Simulation summary

reaction Ir(chd)* → Ir* + chd* on Ir(111), chd: 1,3-cyclohexadiene by optB88-vdW//rev-vdW-DF2 (remark: the same calculation in rev-vdW-DF2 missed its lab check; DFT didn't follow the whole path) -> activation energy from the adsorbed reactant 1.18 eV
reaction Ru(dmpd)2* → Ru(CH3C(CH)CHC(CH2)CH3)(dmpd)* + H* on Ru(0001) precovered with 3.8 NH per nm², 1.59 nm² cell, dmpd: 2,4-dimethylpentadienyl by optB88-vdW//rev-vdW-DF2 (remark: the same calculation in rev-vdW-DF2 missed its lab check on clean surfaces' barriers; the barrier may be too low, as DFT didn't follow the whole path) -> activation energy from the adsorbed reactant 0.41 eV
the reaction BH2N(C(CH3)(NCH(CH3)2))(CH(CH3)2)* → iPr-amd* + BH2* on Cu(111), iPr-amd: N,N'-diisopropylacetamidinate by rev-vdW-DF2 (remark: this method missed its lab check) -> activation energy from the adsorbed reactant 1.21 eV, apparent activation barrier, referenced to the gas-phase reactant 0.15 eV
the reaction NH3* → NH2* + H* on Mo(110) precovered with 8.9 Cl per nm², 1.12 nm² cell by rev-vdW-DF2 (remark: this method missed its lab check on clean surfaces' barriers; the layer rearranges into a higher form than its reference, and a lower one may exist; the barrier may be too high, as the path starts above the reactants' lowest state) -> activation energy from the adsorbed reactant 1.20 eV, reverse E_a relative to isolated adsorbed products 1.19 eV
ScCl(ads) → Sc(ads) + Cl(ads) on mixed Al/Sc-terminated Al3Sc(111) by rev-vdW-DF2 (remark: this method missed its lab check; the saddle has no imaginary mode on a rigid slab; the top lies below the separated reactants or products) -> activation energy from the adsorbed reactant 0.98 eV
dissociation of adsorbed SiH3SiHSiH3 into adsorbed SiH3SiH and SiH3 on the Si-terminated (112) surface of tetragonal MoSi2 by RPBE//rev-vdW-DF2 (remark: the saddle is mainly another motion than the bond's breaking) -> activation energy from the adsorbed reactant 0.69 eV
the reaction SiFN(CH3)2* → N(CH3)2* + SiF* on Ru/Si-terminated CsCl-type RuSi(110) by RPBE//rev-vdW-DF2 -> activation energy from the adsorbed reactant 1.02 eV
loss of one H atom from adsorbed CH2CHC(O)CHCHC to the Rh(211) surface, leaving CH2CHC(O)CHCC* and H* by optB88-vdW//rev-vdW-DF2 (remark: the same calculation in rev-vdW-DF2 missed its lab check) -> activation energy from the adsorbed reactant 0.82 eV
reaction Ni(acac)2* → Ni(CH3C(O)CHC(CH2)O)(acac)* + H* on Ni/Si-terminated NiSi(111) precovered with 2.6 Si per nm², 1.54 nm² cell, acac: acetylacetonate by optB88-vdW//rev-vdW-DF2 (remark: the same calculation in rev-vdW-DF2 missed its lab check on clean surfaces' barriers) -> activation energy from the adsorbed reactant 1.30 eV, apparent activation barrier, referenced to the gas-phase reactant -0.54 eV
Al(Me-amd)(CH3)(a) → Al(CH3)(a) + Me-amd(a) over CoAl(110) with Al/Co termination, Me-amd: N,N'-dimethylacetamidinate by RPBE//rev-vdW-DF2 -> activation energy from the adsorbed reactant 0.32 eV
loss of one Br atom from adsorbed SiBr3CH3 to the surface, forming SiBr2CH3* and Br*, on Si-terminated TiSi2 (C54) (111) by r2SCAN+rVV10//rev-vdW-DF2 (remark: the same calculation in rev-vdW-DF2 missed its lab check) -> activation energy from the adsorbed reactant 0.60 eV, apparent activation barrier, referenced to the gas-phase reactant 0.12 eV
the reaction HCHO* → HCO* + H* on Al-terminated Al3Ti(110) by RPBE//rev-vdW-DF2 -> activation energy from the adsorbed reactant 0.90 eV, apparent activation barrier, referenced to the gas-phase reactant 0.08 eV
the reaction Ta(NH2)Br3* → Ta(NH)Br3* + H* on N-terminated ε-TaN(10-11) by rev-vdW-DF2 (remark: this method missed its lab check) -> activation energy from the adsorbed reactant 0.95 eV
(CH3)3CNH_ads → (CH3)3CN_ads + H_ads on silicon-terminated tetragonal WSi2(112) by rev-vdW-DF2 (remark: this method missed its lab check) -> activation energy from the adsorbed reactant 1.48 eV
elementary step AlH(CH3)2F* → Al(CH3)2F* + H* at the Al/Ir-terminated (110) surface of IrAl by r2SCAN+rVV10//rev-vdW-DF2 (remark: the same calculation in rev-vdW-DF2 missed its lab check; a bond is so stretched that an adsorbate may be little more than its pieces) -> activation energy from the adsorbed reactant 0.16 eV
the reaction Ir(CH3C(O)CHC(CH2)O)(acac)2* → Ir(acac)2* + CH3C(O)CHC(CH2)O* on Si-terminated IrSi(011) (axes b < a < c), acac: acetylacetonate by rev-vdW-DF2 (remark: this method missed its lab check; the barrier may be too low, as DFT didn't follow the whole path; DFT didn't follow the whole path) -> activation energy from the adsorbed reactant 1.12 eV
the reaction Mo(HI)(NH)I2* → Mo(NH)I2* + HI* on Mo/N-terminated β-Mo2N(001) by RPBE//rev-vdW-DF2 (remark: a bond is so stretched that an adsorbate may be little more than its pieces; the program warned about an electronic state; the path may not begin at the reactant's pose; only an estimate, as no saddle converged) -> activation energy from the adsorbed reactant 0.26 eV
elementary step CNH* → CN* + H* at the Si/Ti-terminated (0001) surface of Ti5Si3 by RPBE//rev-vdW-DF2 (remark: its magnetic state may differ from rev-vdW-DF2's; the program warned about an electronic state) -> activation energy from the adsorbed reactant 0.92 eV
Al(CH3)3I* dissociation into Al(CH3)2I* and CH3* on the Al-terminated θ-CuAl2(001) surface by rev-vdW-DF2 (remark: this method missed its lab check) -> activation energy from the adsorbed reactant 0.36 eV
the reaction SiH2OCH(CH2N(CH3)2)(CH3)* → SiHOCH(CH2N(CH3)2)(CH3)* + H* on Si-terminated NiSi2(111) by RPBE//rev-vdW-DF2 -> activation energy from the adsorbed reactant 0.87 eV